When Sn diffusion along the coincidence interface of Cu(111) with Ta-terminated trigonal Ta2N(0001) (matched at 13:9 surface cells, rotated by 13.9°, Ta2N strained by -1.2% and -1.2%) is calculated with DFT-PBEsol (remark: the same calculation in r2SCAN missed its lab check; an idealized interface), the E(substitutional Sn) − E(most stable Sn state there) is 0.00 eV and the relative stability of the Sn_Cu–V_Cu pair (energy above the most stable Sn state there) is 0.29 eV.